First-principles data

compound, case, functional, remark, ΔE_ads before reaction (negative if bound) [eV], "reaction energy ΔE, separated reactants → separated products [eV]", "best-site reaction energy including product desorption, from separated reactants to separated products (best of the sites found) [eV]", "reaction energy ΔE, separated reactants → adsorbed products (before desorption) [eV]", energy cost of desorbing the gaseous product from the surface [eV]
amorphous SiO2 with 4.1 OH per nm², "reaction O-H* + SiHCl3 → O-SiHCl2* + HCl (first ligand exchange), 1.45 nm² cell", HSE06-D3(BJ)//r2SCAN+rVV10, not checked against measurements; one patch of a glass that a learned potential made, -0.78, -0.29, -0.62, -0.66, 0.36